First-principles data

Calculations on Au$_5$Pd$_6$Ta (Cmmm, no. 65) with r²SCAN yield a width of hyperbolic range of 0.00 eV and a mean interband ε2 from 800 to 2500 nm of 42.